Simulation summary

Compound  Symmetry  Case  Method  Remark  Axial ¹⁸¹Ta hyperfine coupling b (A∥ = a + 2b) [MHz]
wurtzite aluminum nitride  #186  Ta incorporated on the Al sublattice, charge -1, spin 3/2, about Cs symmetry, nucleus: Ta with 5 N at 2.08 to 2.79 Å, part of the defect and with the most spin  r²SCAN on HSE06 geometries  transition-metal guests' couplings missed their lab check; sensitive to the k-mesh; rough, as it's sensitive to the k-mesh; the orbital term is left out, and may be large; the isotropic part lacks core polarization; in a test radical the isotropic part was over 25% off the all-electron value  27.4